Simulation summary

Within r2SCAN, neutral Kr in an interstitial position in RbBrCl2 (space group P6_3/mmc, No. 194) (supercell of 32 atoms) is found to have a maximum displacement of a host atom from its unrelaxed position of 2.296 Å. Within r2SCAN, a neutral Sc-on-Zr antisite in intermetallic Sc3Zr3FeBi2 (space group P-62m, No. 189) (supercell of 27 atoms) (remark: doubtful: the cells may differ in a second way, such as a distortion that only some of them made, so their differences needn't come from the stated change) is found to have a maximum displacement of a host atom from its unrelaxed position of 0.302 Å.